Simulation summary

Within r2SCAN-L, Pd7In [I4/mmm] is found to have a density of states within about 0.2 eV of the Fermi level of 1.242 states/eV per atom. A (11-20) film of Mo2C (about 10 Å thick) was studied in DFT-HSE06, where its density of states within about 0.2 eV of the Fermi level equals 0.564 states/eV per atom. Within DFT-PBEsol, a slab cut parallel to the (10-10) plane of Cu-In compound CuIn (t ≈ 11 Å, outermost In atoms replaced with Au) is found to have a density of states within about 0.2 eV of the Fermi level of 0.407 states/eV per atom. Within DFT-PBEsol, LaZnGa3 [P21/m] is found to have a density of states within about 0.2 eV of the Fermi level of 0.332 states/eV per atom, a shear modulus (Hill average) of 45.52 GPa, a Young's modulus (Hill average) of 113.5 GPa, a Poisson's ratio (Hill average) of 0.247, a longitudinal speed of sound in a polycrystal of 4.356 km/s and a transverse speed of sound in a polycrystal of 2.525 km/s.